formula  case  functional  remark  result
HCl adsorbed on non-crystalline SiO2 after drying, with strained, exposed Si atoms and 1.4 free OH per square nanometre  coverage 0.69 per nm², intact  RPA@PBEsol//r2SCAN+rVV10  not checked against measurements; one small patch, and a learned potential made the glass; the surface is metastable, as it has a lower form  adsorption energy (negative if bound) -0.28 eV
CoCp(CO)2 adsorbed on a free sheet of graphene  coverage 0.77 per nm², intact  RPBE-D3//r2SCAN+rVV10  not checked against measurements  adsorption energy (negative if bound) -0.49 eV
N2O on freestanding 1L-MoS2  coverage 0.72 per nm², intact  rev-vdW-DF2//r2SCAN+rVV10  not checked against measurements  adsorption energy (negative if bound) -0.16 eV
EtI adsorbed on hydroxylated monoclinic ZrO2(-111), with 4.5 bridging OH per nm²  coverage 0.75 per nm², intact  RPBE-D3//r2SCAN+rVV10  not checked against measurements  adsorption energy (negative if bound) -0.65 eV
SiMe3(OMe) adsorbed on hydroxylated monoclinic HfO2(-111), with 2.3 terminal OH and 2.3 bridging OH per nm²  coverage 0.76 per nm², intact  RPA@PBEsol//r2SCAN+rVV10  not checked against measurements; at best metastable, as a reacted form is lower in r2SCAN+rVV10  adsorption energy (negative if bound) -1.13 eV
Si-terminated TiSi(210) (lattice constants b < c < a) with adsorbed Ti(C6H6)2  -  rev-vdW-DF2  this method missed its lab check  adsorption energy (negative if bound) -1.03 eV; formation energy (against Ti(s), CH4(g) and H2(g)) 11.58 eV
HCl adsorbed on Si(100)-(2×1), with one Br on each dimer atom  coverage 0.85 per nm², intact  rev-vdW-DF2//r2SCAN+rVV10  not checked against measurements  adsorption energy (negative if bound) -0.16 eV
benzotriazole adsorbed on β-Si3N4(0001) with 6.0 NH2 and 6.0 NH per nm²  coverage 0.67 per nm², intact  rev-vdW-DF2//r2SCAN+rVV10  not checked against measurements  adsorption energy (negative if bound) -0.72 eV
Pt(MeCp)(CH3)3 adsorbed on Si-terminated PtSi(011) (axes b < a < c)  -  optB88-vdW//rev-vdW-DF2  the same calculation in rev-vdW-DF2 missed its lab check  adsorption energy (negative if bound) -1.12 eV; formation energy (against Pt(s), CH4(g) and H2(g)) 8.63 eV
Si2Cl6 on the clean bixbyite In2O3(111) surface  coverage 0.56 per nm², intact  ωB97M-V//r2SCAN+rVV10  not checked against measurements; at best metastable, as a reacted form is lower in r2SCAN+rVV10  adsorption energy (negative if bound) -1.12 eV
HNEt2 adsorbed on bare Ge(100), with buckled dimers (p(2×2))  coverage 0.78 per nm², intact  rev-vdW-DF2//r2SCAN+rVV10  the same calculation in r2SCAN+rVV10 missed its lab check  adsorption energy (negative if bound) -1.35 eV
TiF4 adsorbed on Si-terminated C54-TiSi2(111) precovered with 8.8 Si per nm²  1.36 nm² cell  RPBE//rev-vdW-DF2  the same calculation in rev-vdW-DF2 missed its lab check on clean surfaces  adsorption energy (negative if bound) 0.14 eV; change in adsorption energy from the clean surface (positive if weaker) 0.04 eV